Computed values

MnCdSe2 (P-3m1), 1 + 1 superlattice by WC → maximum site-projected spin moment 4.074 μB
gadolinium vanadate (I4_1/amd, #141) by optB88-vdW+U+SOC → maximum site-projected spin moment 6.794 μB, maximum magnitude of the site-projected orbital moment 0.008 μB
Li2MnBr4 (Cmmm) by PBEsol → maximum site-projected spin moment 4.391 μB, MCA energy (positive for easy-axis anisotropy) -0.008 meV per atom, MAE density (easy axis if positive) -0.059 MJ/m³, element-resolved orbital moment for the most magnetic element 0.011 μB
neptunyl fluoride, sheet by LDA+U → maximum site-projected spin moment 1.132 μB
ordered Ta2Mo0.5W0.5Fe (P4/mmm, #123), 2 + 2 superlattice by r2SCAN (remark: doubtful: differences from other cells or methods may come from unequal k-meshes, smearings or other settings) → maximum site-projected spin moment 1.828 μB
FeZnNa2F6 (C2/m, #12), 1 + 1 superlattice by B3PW91 → maximum site-projected spin moment 3.715 μB